## Pb-substituted beta-Ga2O3 (C2/m, Ga-site fraction 1.67%, dopant concentration 6.3×10²⁰ cm⁻³), neutral dopant in a periodic supercell, site coordinated by 6 O, undoped r2SCAN lattice parameters, Cs site symmetry, without SOC
r2SCAN results
remark: not checked against measurements; another form is close in energy, and other methods may prefer it
theoretical band center of the majority-spin Pb s states within the gap relative to E_VBM: 2.17 eV
theoretical minimum energy of the majority-spin Pb s impurity band in the band gap, measured from the valence-band edge: 2.05 eV
theoretical upper edge of the majority-spin lead s level in the band gap above the valence-band maximum: 2.20 eV
occupation of the majority-spin Pb s level in the band gap: 100 %
on-site Pb contribution to the majority-channel Pb s state in the forbidden gap: 37 %

## InGaZnO4 in the R3m structure with 25% Pb occupancy of the In positions (dopant density 3.1×10²¹ cm⁻³), host crystal with unmixed Ga and Zn layers at its undoped r2SCAN lattice constants, regularly spaced neutral dopants, without spin-orbit effects
LAK on r²SCAN geometries results
remark: not checked against measurements; its carriers are neither clearly free nor bound
theoretical band center of the majority-spin Pb s states within the gap relative to E_VBM: 1.67 eV
theoretical minimum energy of the majority-spin Pb s impurity band in the band gap, measured from the valence-band edge: 0.81 eV
theoretical upper edge of the majority-spin lead s level in the band gap above the valence-band maximum: 1.94 eV
occupation of the majority-spin Pb s level in the band gap: 81 %
on-site Pb contribution to the majority-channel Pb s state in the forbidden gap: 36 %